Relaxed structures from a DFT study of an N vacancy near the interface of Si3N4 on the polar faces of Al0.25Ga0.75N

They can include metastable forms and reference structures, such as a clean host or a free molecule. Learned potentials proposed many of the starting structures, and made any amorphous part.

A periodic cell (Al20Ga55H21N145Si50, charge -3), relaxed in r2SCAN:
291
Lattice="11.4786 0 0 -0.4415 11.4701 0 -0.3003 -0.2072 23.7841" pbc="T T T"
H 7.274 10.291 0.008
N 10.209 1.188 0.458
N 0.055 6.621 0.515
N 9.173 4.394 0.658
N 6.999 1.963 0.759
N 3.842 2.703 0.828
N 0.764 3.506 0.818
N 6.103 5.012 0.76
N 2.148 8.894 0.804
N 10.578 9.674 0.794
N 4.315 11.071 0.772
N 1.651 0.408 0.903
N 3.126 5.789 0.881
N 8.314 7.36 0.898
N 5.26 8.031 0.899
N 7.478 10.407 0.989
Ga 8.744 2.484 1.258
Ga 1.823 7.04 1.345
Ga 10.153 7.851 1.322
Al 9.26 10.954 1.31
Ga 6.553 0.265 1.436
Ga 3.365 0.883 1.447
Al 0.421 1.663 1.351
Ga 5.703 3.171 1.405
Ga 10.955 4.849 1.379
Ga 7.849 5.565 1.449
Al 4.773 6.258 1.448
Al 0.859 10.18 1.397
Ga 2.595 4.098 1.454
Ga 3.917 9.318 1.5
Ga 7.004 8.617 1.553
N 8.801 2.496 3.245
N 9.239 10.927 3.21
N 0.375 1.736 3.253
N 5.679 3.308 3.349
N 10.97 4.809 3.263
N 1.779 7.109 3.311
N 10.131 7.826 3.256
N 0.89 10.066 3.292
N 6.545 0.193 3.371
N 3.505 0.945 3.378
N 2.591 4.054 3.388
N 7.84 5.537 3.354
N 4.838 6.319 3.356
N 6.974 8.598 3.446
N 3.926 9.31 3.413
Ga 1.696 0.427 3.942
Al 3.055 5.826 3.945
Ga 0.008 6.574 3.937
Ga 10.572 9.631 3.933
Ga 10.117 1.221 3.954
Ga 7.013 1.999 3.957
Ga 3.913 2.748 3.998
Ga 0.815 3.506 3.971
Ga 9.216 4.275 3.959
Al 6.104 5.05 3.981
Ga 8.375 7.33 4.004
Al 5.244 8.065 4.031
Al 2.157 8.843 3.994
Ga 7.48 10.416 3.992
Ga 4.361 11.133 4.051
N 6.117 5.031 5.85
N 3.026 5.838 5.848
N 0.068 6.449 5.804
N 10.564 9.638 5.849
N 1.716 0.45 5.888
N 10.114 1.208 5.895
N 7 1.941 5.911
N 3.91 2.744 5.927
N 0.797 3.51 5.907
N 9.263 4.28 5.884
N 8.391 7.339 5.911
N 5.226 8.119 5.901
N 2.189 8.842 5.878
N 7.448 10.435 5.931
N 4.39 11.119 5.991
Ga 8.786 2.49 6.534
Ga 5.685 3.256 6.549
Ga 2.575 4.052 6.532
Al 11.004 4.793 6.536
Ga 7.896 5.555 6.528
Ga 4.788 6.31 6.543
Al 1.71 7.083 6.518
Ga 7.04 8.602 6.546
Al 3.91 9.345 6.541
Al 6.576 0.188 6.555
Ga 3.466 0.957 6.579
Ga 0.404 1.722 6.579
Ga 10.272 7.782 6.643
Ga 0.84 10.122 6.583
Ga 9.257 10.874 6.565
N 10.96 4.745 8.389
N 7.747 5.447 8.428
N 1.721 7.132 8.377
N 3.958 9.329 8.425
N 6.569 0.188 8.453
N 3.463 1.028 8.537
N 0.438 1.706 8.544
N 8.761 2.466 8.466
N 5.618 3.257 8.502
N 2.61 4.017 8.487
N 4.816 6.309 8.494
N 6.997 8.579 8.479
N 0.954 10.291 8.516
N 9.271 10.874 8.509
Ga 10.966 7.138 8.902
Ga 9.205 4.323 9.007
Al 5.255 8.079 9.036
Ga 10.109 1.208 9.112
Ga 6.991 1.984 9.092
Al 3.892 2.778 9.106
Ga 0.803 3.572 9.107
Al 6.075 5.011 9.059
Ga 2.951 5.859 9.079
Ga 8.463 7.259 9.068
Ga 2.133 8.863 9.095
Ga 7.492 10.359 9.097
Ga 4.329 11.127 9.059
Al 1.755 0.497 9.183
Ga 10.66 9.584 9.256
N -0.071 6.715 10.905
N 5.19 8.107 10.93
N 3.892 2.796 11.019
N 9.159 4.332 10.954
N 6.091 5.011 10.959
N 2.934 5.874 11.043
N 8.264 7.388 11.023
N 4.264 11.07 11.016
N 1.716 0.517 11.136
N 10.065 1.333 11.062
N 7.029 1.991 11.075
N 0.796 3.538 11.126
N 2.162 8.855 11.095
N 7.447 10.428 11.068
Ga 10.938 4.952 11.427
N 10.574 9.875 11.419
Ga 4.751 6.293 11.546
Ga 6.481 0.169 11.58
Al 0.344 1.758 11.648
Al 8.781 2.604 11.57
Ga 5.667 3.251 11.628
Ga 7.827 5.631 11.595
Al 1.607 7.116 11.617
Ga 10.065 7.983 11.56
Ga 6.957 8.62 11.586
Al 3.905 9.282 11.597
Ga 3.504 1.004 11.676
Ga 2.566 4.099 11.763
Ga 9.144 11.071 11.801
Ga 0.934 10.169 11.907
H 0.222 1.584 13.235
H 3.936 1.211 13.335
N 6.074 -0.032 13.411
N 8.912 2.952 13.394
N 10.767 5.214 13.423
N 8.032 5.767 13.533
N 4.974 6.125 13.459
N 1.37 7.17 13.537
N 9.962 7.821 13.502
N 6.95 8.309 13.494
N 4.042 8.694 13.572
N 5.558 3.17 13.715
N 2.935 4.271 13.657
N 8.976 0.033 13.848
H -0.029 4.545 13.793
Si 9.133 4.576 13.918
N 1.608 9.855 13.858
H 6.528 3.401 13.956
Si 8.374 7.417 13.992
Si 5.467 7.627 14.046
H 4.243 9.633 13.953
Si -0.243 6.85 14.082
Si 4.541 4.662 14.193
H 0.414 2.668 14.268
Si 2.369 8.344 14.309
Si 5.485 1.32 14.362
H 9.28 10.993 14.365
Si 6.914 11.205 14.497
Si 8.774 1.738 14.576
N 0.533 3.385 15.005
N 7.176 1.401 15.131
Si 2.153 3.895 15.108
Si 0.882 10.605 15.124
N 1.492 0.811 15.386
N 10.652 10.645 15.545
N 9.192 4.33 15.596
N 3.345 2.728 15.709
N 8.445 7.859 15.721
N 4.608 0.434 15.769
N 10.052 1.843 15.783
N 5.665 7.648 15.769
N 6.557 10.182 15.799
N 4.692 4.827 15.94
N -0.395 6.794 15.862
Si 10.597 3.462 16.012
N 2.784 8.041 16.021
Si -0.138 0.813 16.126
Si 2.995 1.167 16.145
H 9.044 5.136 16.186
N 1.938 5.245 16.25
Si 7.015 8.589 16.282
Si 9.793 7.586 16.735
Si 4.523 3.334 16.821
Si 4.35 7.924 16.753
N 1.269 10.038 16.777
Si 5.234 10.86 16.769
H 6.375 2.028 16.878
Si 3.433 5.385 17.046
Si 0.484 5.754 16.988
Si -0.384 10.206 17.16
Si 2.491 9.159 17.449
N 4.227 9.568 17.404
N 11.057 4.207 17.462
N 5.678 2.349 17.563
H 6.8 6.047 17.684
N 2.577 1.344 17.798
N 10.289 8.916 17.797
N -0.17 0.323 17.865
N 9.39 6.439 17.939
N 6.845 0.117 18.03
N 4.041 6.69 17.955
N 7.071 8.764 18.006
N 3.487 3.995 18.052
H 2.003 0.615 18.193
N 0.597 6.74 18.438
H 8.751 2.132 18.465
Si 7.919 5.993 18.637
Si 7.359 10.354 18.728
Si 2.658 2.729 18.787
Si 10.049 3.884 18.893
Si 5.912 1.274 18.993
N 9.621 2.204 18.989
N 8.341 4.427 19.181
Si 10.559 6.509 19.216
N 2.097 8.838 19.195
Si 10.345 0.684 19.279
N 8.964 10.667 19.367
Si 10.1 9.292 19.496
Si 6.492 8.122 19.565
Si 4.263 6.271 19.669
N 4.97 -0.059 19.805
N 1.277 3.02 19.809
Si 1.595 7.258 19.789
N 10.914 4.973 19.924
N 3.785 2.307 19.991
N 5.414 4.9 20.01
N 2.554 5.849 20.125
N 7.49 6.858 20.095
N 4.886 7.917 20.125
N 6.384 2.478 20.213
N 9.895 7.765 20.17
N 6.628 9.751 20.169
Si 7.1 4.043 20.282
N 2.134 0.309 20.364
Si 1.711 10.054 20.435
Si 1.108 4.644 20.458
N -0.037 9.883 20.456
Si 3.766 0.74 20.648
Si 4.883 3.369 20.605
Si 4.774 9.738 20.652
Si 1.12 1.59 20.9
N 10.981 0.928 20.993
H -0.394 10.702 20.964
Si 8.689 7.365 21.317
N 0.7 7.359 21.407
H 0.16 8.223 21.37
N 3.134 9.872 21.527
Si 7.255 10.092 21.767
N 8.362 0.279 22.014
N 7.346 4.311 22.018
N 0.766 4.819 22.167
N 9.541 6.02 22.203
N 8.2 8.743 22.158
N 4.072 0.934 22.324
N 4.51 3.639 22.262
N 5.525 10.145 22.253
H 7.571 0.808 22.402
Si 9.808 1.247 22.383
N 1.673 2.293 22.377
N 10.11 3.028 22.363
H 5.479 6.125 22.386
Si -0.165 6.233 22.499
Si 8.955 4.392 22.68
Si 5.768 4.737 22.8
Si 4.049 10.823 22.815
Si 3.425 2.405 22.898
Si 0.374 3.34 22.889
H 1.936 8.68 23.568
H 10.228 9.45 23.555
H 7.945 7.309 23.674
H 4.991 7.884 23.664

A periodic cell (Al20Ga55H21N145Si50, charge -2, net moment 1 μB), relaxed in r2SCAN:
291
Lattice="11.4786 0 0 -0.4415 11.4701 0 -0.3003 -0.2072 23.7841" pbc="T T T"
H 7.314 10.348 0.009
N 10.191 1.185 0.476
N 0.032 6.619 0.529
N 9.165 4.393 0.666
N 6.982 1.967 0.765
N 3.822 2.701 0.829
N 0.743 3.506 0.831
N 6.077 5.013 0.756
N 2.107 8.891 0.841
N 10.552 9.668 0.819
N 4.295 11.069 0.77
N 1.623 0.398 0.94
N 3.089 5.793 0.914
N 8.29 7.358 0.9
N 5.224 8.032 0.886
N 7.471 10.422 1.002
Ga 8.73 2.483 1.254
Ga 10.128 7.846 1.336
Al 9.252 10.951 1.345
Ga 6.531 0.268 1.43
Ga 3.344 0.879 1.446
Al 0.398 1.665 1.365
Ga 5.681 3.173 1.4
Ga 10.941 4.857 1.399
Ga 7.825 5.556 1.434
Al 4.747 6.258 1.442
Ga 1.782 7.037 1.378
Al 0.82 10.174 1.438
Ga 2.571 4.09 1.459
Ga 6.97 8.627 1.519
Ga 3.886 9.32 1.494
N 8.785 2.489 3.25
N 0.349 1.74 3.272
N 5.649 3.301 3.348
N 10.953 4.825 3.297
N 7.809 5.512 3.338
N 10.086 7.815 3.276
N 0.83 10.057 3.342
N 9.232 10.905 3.255
N 6.518 0.195 3.367
N 3.475 0.938 3.383
N 2.565 4.046 3.397
N 4.809 6.316 3.354
N 1.726 7.101 3.357
N 6.923 8.61 3.414
N 3.88 9.313 3.411
Ga 1.667 0.425 3.946
Ga 6.991 1.999 3.946
Al 3.027 5.82 3.936
Ga 10.094 1.215 3.965
Ga 3.889 2.74 3.996
Ga 0.791 3.508 3.981
Ga 9.194 4.27 3.958
Al 6.074 5.042 3.969
Ga -0.05 6.592 4.007
Ga 8.305 7.32 3.951
Al 5.202 8.068 4.009
Al 2.121 8.844 4.008
Ga 10.528 9.586 4.012
Ga 7.449 10.416 3.98
Ga 4.335 11.132 4.044
N 6.08 5.019 5.843
N 2.992 5.834 5.845
N 8.251 7.318 5.833
N 1.679 0.438 5.901
N 10.098 1.195 5.905
N 6.986 1.947 5.904
N 3.884 2.736 5.929
N 0.769 3.527 5.927
N 9.251 4.283 5.894
N -0.022 6.524 5.915
N 5.163 8.123 5.877
N 2.156 8.848 5.894
N 7.42 10.444 5.918
N 10.509 9.543 5.97
N 4.367 11.124 5.988
Al 6.554 0.2 6.544
Ga 8.771 2.484 6.528
Ga 5.661 3.248 6.541
Ga 2.562 4.048 6.532
Al 10.984 4.809 6.548
Ga 7.852 5.543 6.496
Ga 4.766 6.314 6.52
Al 1.704 7.091 6.501
Ga 6.962 8.624 6.498
Al 3.879 9.358 6.536
Ga 3.44 0.95 6.579
Ga 0.382 1.724 6.582
Ga 0.805 10.115 6.598
Ga 9.223 10.866 6.59
Ga 10.005 7.722 6.783
N 6.558 0.227 8.442
N 11.008 4.837 8.432
N 7.809 5.531 8.418
N 1.808 7.123 8.376
N 6.89 8.665 8.43
N 3.929 9.35 8.421
N 3.448 1.026 8.537
N 0.436 1.723 8.547
N 8.778 2.505 8.462
N 5.636 3.287 8.495
N 2.623 4.017 8.488
N 4.84 6.319 8.473
N 0.904 10.257 8.534
N 9.257 10.9 8.521
Ga 8.423 7.45 8.847
Ga 9.22 4.346 9.007
Al 6.121 5.043 9.042
Ga -0.074 6.89 8.971
Al 5.218 8.1 9.026
Ga 10.11 1.218 9.119
Ga 7.002 2.009 9.089
Al 3.91 2.776 9.105
Ga 0.832 3.564 9.128
Ga 3.028 5.829 9.089
Ga 2.153 8.893 9.12
Ga 7.473 10.403 9.081
Ga 4.331 11.145 9.059
Al 1.739 0.483 9.186
Ga 10.624 9.521 9.29
N 8.386 7.402 10.835
N 9.207 4.326 10.942
N 6.144 5.024 10.937
N 0 6.662 10.938
N 5.224 8.102 10.918
N 3.926 2.797 11.013
N 2.98 5.863 11.043
N 4.285 11.069 11.011
N 1.738 0.506 11.133
N 10.087 1.33 11.064
N 7.053 1.994 11.067
N 0.834 3.519 11.133
N 2.193 8.842 11.103
N 7.466 10.429 11.052
N 10.607 9.868 11.415
Ga 10.98 4.906 11.479
Ga 7.896 5.66 11.521
Ga 4.8 6.288 11.544
Ga 10.133 7.976 11.544
Ga 7.025 8.599 11.513
Ga 6.5 0.169 11.58
Al 8.802 2.601 11.567
Ga 5.701 3.262 11.624
Al 3.944 9.283 11.603
Ga 3.526 1.004 11.684
Al 0.367 1.739 11.657
Al 1.673 7.099 11.659
Ga 2.605 4.086 11.772
Ga 9.163 11.064 11.794
Ga 0.967 10.166 11.92
H 0.241 1.569 13.24
H 3.925 1.204 13.322
N 6.092 -0.022 13.408
N 8.934 2.954 13.384
N 10.8 5.207 13.435
N 6.991 8.283 13.423
N 8.077 5.781 13.464
N 5.004 6.119 13.452
N 1.403 7.167 13.548
N 9.996 7.812 13.474
N 4.072 8.696 13.562
N 5.577 3.171 13.712
N 2.952 4.277 13.659
N 8.998 0.032 13.836
H -0.009 4.538 13.835
Si 9.151 4.58 13.902
H 4.278 9.633 13.949
N 1.63 9.854 13.858
H 6.546 3.404 13.955
Si 8.407 7.419 13.973
Si 5.503 7.626 14.023
Si -0.214 6.848 14.088
Si 4.558 4.663 14.197
H 0.433 2.661 14.277
Si 2.399 8.348 14.315
Si 5.517 1.328 14.372
H 9.301 10.996 14.36
Si 6.937 11.21 14.491
Si 8.798 1.741 14.569
N 0.547 3.385 15.006
N 7.203 1.407 15.127
Si 2.168 3.897 15.111
Si 0.9 10.605 15.125
N 1.508 0.81 15.385
N 10.669 10.644 15.541
N 9.199 4.34 15.58
N 3.362 2.731 15.706
N 5.692 7.657 15.746
N 8.466 7.863 15.699
N 4.628 0.441 15.764
N 10.068 1.845 15.778
N 6.58 10.183 15.788
N 4.706 4.831 15.939
N -0.381 6.796 15.859
Si 10.604 3.465 16.009
N 2.808 8.04 16.016
Si -0.123 0.812 16.128
Si 3.011 1.171 16.144
H 9.049 5.139 16.18
N 1.947 5.248 16.249
Si 7.037 8.593 16.279
Si 9.805 7.587 16.731
Si 4.376 7.924 16.742
Si 4.534 3.338 16.826
N 1.284 10.03 16.774
Si 5.253 10.861 16.764
H 6.392 2.036 16.887
Si 3.444 5.389 17.046
Si 0.493 5.754 16.991
Si -0.369 10.204 17.159
N 4.247 9.567 17.395
N 11.059 4.21 17.459
Si 2.51 9.156 17.45
N 5.689 2.352 17.566
H 6.805 6.043 17.678
N 2.585 1.348 17.794
N 10.297 8.915 17.792
N -0.159 0.32 17.864
N 9.393 6.438 17.931
N 4.06 6.693 17.949
N 6.851 0.117 18.027
N 7.083 8.763 18
N 3.493 3.999 18.05
H 2.014 0.618 18.19
N 0.601 6.74 18.439
H 8.753 2.13 18.47
Si 7.923 5.99 18.632
Si 7.365 10.354 18.727
Si 2.662 2.731 18.787
Si 10.053 3.882 18.894
Si 5.916 1.273 18.995
N 9.629 2.202 18.985
N 8.344 4.426 19.182
Si 10.561 6.507 19.214
N 2.106 8.837 19.192
Si 10.351 0.681 19.278
N 8.97 10.665 19.363
Si 10.104 9.289 19.492
Si 6.495 8.121 19.562
Si 4.269 6.272 19.668
N 4.972 -0.062 19.803
N 1.282 3.02 19.814
Si 1.598 7.258 19.792
N 10.917 4.972 19.924
N 3.79 2.304 19.986
N 5.417 4.898 20.013
N 2.558 5.851 20.126
N 7.492 6.856 20.089
N 4.89 7.918 20.123
N 6.388 2.476 20.217
N 9.895 7.763 20.167
N 6.63 9.749 20.165
Si 7.101 4.044 20.283
N 2.134 0.31 20.362
N -0.033 9.88 20.449
Si 1.713 10.054 20.431
Si 1.109 4.644 20.464
Si 3.767 0.74 20.646
Si 4.884 3.366 20.606
Si 4.775 9.735 20.651
Si 1.118 1.588 20.903
N 10.979 0.925 20.997
H -0.392 10.696 20.962
Si 8.688 7.362 21.315
N 0.698 7.357 21.413
H 0.158 8.221 21.373
N 3.132 9.871 21.525
Si 7.251 10.085 21.766
N 8.359 0.273 22.014
N 7.34 4.312 22.023
N 0.761 4.816 22.176
N 9.538 6.017 22.205
N 8.198 8.737 22.161
N 4.066 0.934 22.324
N 4.5 3.639 22.262
N 5.523 10.143 22.253
H 7.561 0.809 22.377
Si 9.8 1.242 22.385
N 1.661 2.287 22.387
N 10.101 3.022 22.372
H 5.469 6.128 22.383
Si -0.171 6.231 22.503
Si 8.949 4.391 22.684
Si 5.756 4.739 22.794
Si 4.043 10.821 22.81
Si 3.415 2.403 22.896
Si 0.363 3.337 22.896
H 4.941 7.881 23.65
H 1.873 8.674 23.604
H 10.205 9.45 23.58
H 7.939 7.303 23.674

A periodic cell (Al20Ga55H21N145Si50, charge -1), relaxed in r2SCAN:
291
Lattice="11.4786 0 0 -0.4415 11.4701 0 -0.3003 -0.2072 23.7841" pbc="T T T"
H 7.29 10.368 0.008
N 10.183 1.191 0.479
N 0.023 6.624 0.535
N 9.162 4.397 0.672
N 6.975 1.974 0.774
N 3.813 2.707 0.831
N 0.733 3.514 0.838
N 6.065 5.018 0.756
N 2.095 8.894 0.848
N 10.543 9.674 0.82
N 4.288 11.074 0.772
N 3.072 5.799 0.934
N 8.279 7.361 0.901
N 5.21 8.036 0.884
N 1.613 0.406 0.952
N 7.46 10.43 1
Ga 8.726 2.486 1.25
Ga 10.117 7.851 1.327
Al 9.241 10.959 1.335
Ga 6.52 0.275 1.43
Ga 3.338 0.885 1.441
Al 0.387 1.673 1.367
Ga 5.671 3.178 1.396
Ga 10.935 4.867 1.405
Ga 7.814 5.556 1.427
Al 4.736 6.263 1.44
Ga 1.765 7.042 1.388
Al 0.81 10.18 1.435
Ga 2.56 4.091 1.462
Ga 6.956 8.635 1.504
Ga 3.875 9.326 1.491
N 0.338 1.751 3.28
N 8.778 2.494 3.254
N 5.637 3.302 3.347
N 10.944 4.843 3.314
N 7.795 5.511 3.336
N 10.067 7.825 3.275
N 0.821 10.064 3.344
N 9.22 10.913 3.251
N 6.51 0.198 3.371
N 3.467 0.943 3.384
N 2.552 4.05 3.406
N 4.795 6.32 3.357
N 1.702 7.106 3.377
N 6.907 8.617 3.405
N 3.867 9.317 3.411
Ga 1.659 0.435 3.936
Ga 6.981 2.004 3.939
Al 3.011 5.825 3.933
Ga 8.28 7.322 3.918
Ga 10.084 1.218 3.964
Ga 3.878 2.744 3.992
Ga 0.779 3.517 3.986
Ga 9.185 4.272 3.953
Al 6.056 5.042 3.959
Ga -0.076 6.613 4.02
Al 5.188 8.072 3.999
Al 2.111 8.851 4.007
Ga 10.517 9.6 3.99
Ga 7.44 10.42 3.971
Ga 4.326 11.136 4.039
N 6.055 5.014 5.837
N 8.209 7.306 5.804
N 1.672 0.45 5.899
N 10.093 1.19 5.914
N 6.981 1.948 5.904
N 3.87 2.741 5.93
N 0.749 3.55 5.94
N 9.242 4.283 5.898
N 2.964 5.845 5.851
N 5.151 8.123 5.873
N 2.149 8.855 5.899
N 7.421 10.441 5.918
N -0.076 6.574 5.963
N 10.504 9.55 5.956
N 4.363 11.128 5.987
Al 6.553 0.2 6.536
Ga 8.764 2.479 6.523
Ga 5.649 3.242 6.536
Ga 2.551 4.053 6.533
Ga 7.826 5.52 6.468
Ga 4.748 6.314 6.511
Al 1.684 7.107 6.504
Ga 6.941 8.625 6.476
Al 3.877 9.363 6.528
Ga 3.438 0.955 6.573
Ga 0.376 1.736 6.579
Al 10.964 4.83 6.56
Ga 0.807 10.129 6.58
Ga 9.223 10.862 6.587
Ga 9.924 7.753 6.689
N 6.581 0.206 8.438
N 10.994 4.909 8.45
N 7.792 5.484 8.398
N 1.754 7.139 8.384
N 6.947 8.619 8.418
N 3.959 9.341 8.414
N 3.461 1.028 8.533
N 0.435 1.738 8.547
N 8.795 2.475 8.461
N 5.636 3.272 8.491
N 2.615 4.023 8.491
N 4.825 6.315 8.467
N 0.949 10.275 8.522
N 9.303 10.817 8.537
Ga 8.41 7.333 8.798
Ga 9.222 4.32 9.009
Al 6.101 5.025 9.039
Al 5.244 8.086 9.019
Ga 10.124 1.183 9.121
Ga 7.007 1.996 9.088
Al 3.91 2.777 9.107
Ga 0.825 3.586 9.133
Ga 3.011 5.837 9.089
Ga -0.072 6.921 9.083
Ga 2.191 8.899 9.12
Ga 7.486 10.378 9.08
Ga 4.344 11.144 9.058
Al 1.758 0.505 9.185
Ga 10.748 9.547 9.292
N 8.429 7.406 10.786
N 9.218 4.316 10.937
N 6.157 5.02 10.931
N 5.243 8.094 10.907
N 3.932 2.793 11.011
N 2.988 5.86 11.041
N 0.016 6.649 10.997
N 7.475 10.415 11.044
N 4.295 11.063 11.005
N 1.741 0.495 11.126
N 10.095 1.309 11.06
N 7.06 1.986 11.063
N 0.838 3.513 11.133
N 2.211 8.832 11.098
N 10.62 9.83 11.351
Ga 10.987 4.885 11.507
Ga 7.912 5.656 11.51
Ga 4.811 6.281 11.544
Ga 7.043 8.584 11.502
Ga 6.507 0.162 11.58
Al 8.809 2.588 11.566
Ga 5.708 3.255 11.628
Ga 10.145 7.951 11.587
Al 3.965 9.277 11.603
Ga 3.533 0.997 11.695
Al 0.375 1.73 11.657
Al 1.698 7.092 11.687
Ga 2.615 4.079 11.777
Ga 9.17 11.045 11.785
Ga 0.989 10.155 11.917
H 0.243 1.548 13.237
H 3.897 1.184 13.309
N 6.103 -0.021 13.407
N 8.949 2.95 13.378
N 10.807 5.204 13.448
N 8.095 5.783 13.445
N 5.015 6.114 13.448
N 7.002 8.273 13.408
N 10.005 7.819 13.492
N 1.413 7.166 13.561
N 4.081 8.696 13.556
N 5.584 3.163 13.713
N 2.955 4.28 13.658
N 9.017 0.017 13.82
N 1.625 9.852 13.846
H -0.005 4.535 13.86
Si 9.157 4.575 13.905
H 4.291 9.632 13.944
H 6.552 3.401 13.955
Si 8.412 7.417 13.983
Si 5.511 7.622 14.021
Si -0.202 6.845 14.105
Si 4.562 4.661 14.201
H 0.441 2.657 14.286
Si 2.408 8.352 14.322
Si 5.549 1.328 14.388
H 9.317 10.988 14.36
Si 6.953 11.2 14.486
Si 8.818 1.734 14.562
N 0.552 3.386 15.008
N 7.227 1.399 15.122
Si 2.173 3.898 15.116
Si 0.905 10.606 15.123
N 1.518 0.81 15.381
N 10.675 10.645 15.537
N 9.198 4.335 15.58
N 3.37 2.734 15.704
N 5.698 7.659 15.74
N 8.467 7.856 15.702
N 4.644 0.447 15.76
N 10.079 1.842 15.772
N 6.592 10.181 15.786
N 4.71 4.835 15.939
N -0.378 6.794 15.865
Si 10.607 3.464 16.014
N 2.816 8.044 16.014
Si -0.112 0.811 16.131
Si 3.02 1.174 16.142
H 9.043 5.13 16.185
N 1.95 5.25 16.249
Si 7.042 8.591 16.285
Si 9.807 7.585 16.738
Si 4.383 7.926 16.742
Si 4.539 3.342 16.829
N 1.289 10.026 16.767
Si 5.264 10.863 16.766
H 6.406 2.046 16.9
Si 3.447 5.392 17.048
Si 0.498 5.751 16.999
Si -0.365 10.201 17.157
N 4.253 9.571 17.391
N 11.062 4.21 17.461
Si 2.516 9.16 17.453
N 5.694 2.357 17.57
H 6.808 6.042 17.681
N 2.591 1.35 17.79
N 10.299 8.915 17.792
N -0.153 0.318 17.863
N 9.395 6.436 17.935
N 4.065 6.697 17.949
N 6.853 0.119 18.028
N 3.495 4.001 18.05
N 7.084 8.763 18.003
H 2.025 0.617 18.189
N 0.603 6.741 18.442
H 8.75 2.131 18.479
Si 7.924 5.99 18.638
Si 7.368 10.356 18.731
Si 2.666 2.733 18.788
Si 10.054 3.882 18.899
Si 5.915 1.275 19
N 9.632 2.202 18.981
N 8.347 4.426 19.188
Si 10.562 6.507 19.22
N 2.109 8.841 19.192
Si 10.353 0.681 19.277
N 8.972 10.665 19.361
Si 10.105 9.29 19.493
Si 6.496 8.122 19.566
Si 4.271 6.275 19.671
N 4.973 -0.062 19.806
N 1.288 3.023 19.817
Si 1.6 7.261 19.795
N 10.92 4.972 19.928
N 3.797 2.303 19.982
N 5.419 4.9 20.017
N 2.561 5.855 20.128
N 7.493 6.857 20.093
N 4.89 7.92 20.125
N 6.39 2.476 20.223
N 9.896 7.765 20.169
N 6.632 9.751 20.168
Si 7.102 4.045 20.288
N 2.134 0.314 20.363
N -0.032 9.882 20.449
Si 1.714 10.058 20.432
Si 1.114 4.647 20.467
Si 3.767 0.741 20.647
Si 4.885 3.367 20.608
Si 4.775 9.736 20.653
Si 1.118 1.591 20.905
N 10.979 0.929 20.997
H -0.392 10.696 20.963
Si 8.688 7.365 21.317
N 0.699 7.36 21.417
H 0.158 8.225 21.375
N 3.132 9.874 21.527
Si 7.252 10.086 21.768
N 8.359 0.275 22.012
N 7.337 4.316 22.029
N 0.762 4.82 22.181
N 9.537 6.02 22.209
N 8.198 8.739 22.167
N 4.063 0.938 22.327
N 4.494 3.643 22.263
N 5.523 10.146 22.257
H 7.557 0.816 22.358
Si 9.798 1.247 22.38
N 1.655 2.289 22.393
N 10.098 3.026 22.375
H 5.464 6.135 22.384
Si -0.172 6.234 22.503
Si 8.947 4.395 22.686
Si 5.75 4.745 22.791
Si 4.041 10.824 22.809
Si 3.41 2.407 22.896
Si 0.358 3.342 22.899
H 4.923 7.883 23.648
H 1.859 8.669 23.61
H 10.195 9.454 23.58
H 7.93 7.306 23.673
